Simulation summary

ωB97M-V//r²SCAN+rVV10 run on Si(100)-(2×1) with H-Si-Si-H surface dimers (one H per dimer atom), reaction Si-H* + Hf(MeCp)2Me2 → Si-Hf(MeCp)2Me* + CH4 (Hf(MeCp)2Me2 = dimethylbis(methylcyclopentadienyl)hafnium), in-plane cell area 1.18 nm² (remark: r2SCAN+rVV10 missed its lab check on barriers; crowded by its periodic images) finished: activation barrier (from the adsorbed state) = 1.24 eV
rev-vdW-DF2//r²SCAN+rVV10 run on amorphous SiO2 with 1.4 free OH per nm², etch step (*O)SiF3 + HF(g) + H2O(g) → *OH + H2O(g) + SiF4(g) (HF breaking the last Si-O back bond, with H2O as the proton's relay; once the site has reacted with 2 HF), at the Si that starts bonded to F at 1.56, F at 1.57, F at 1.58 and O at 1.59 Å, whose 1.59 Å bond breaks, 1.45 nm² cell (remark: r2SCAN+rVV10 missed its lab check on barriers; a higher saddle may lie on the way; a lower adsorbed state, with the proton already passed, may exist; one patch of a glass that a learned potential made; one site of one small amorphous model; the saddle covers only a later part of the step; the surface is metastable, as it has a lower form) finished: activation barrier (from the adsorbed state) = 0.93 eV, overall barrier (largest rise from any state to a later one, desorption included) = 1.47 eV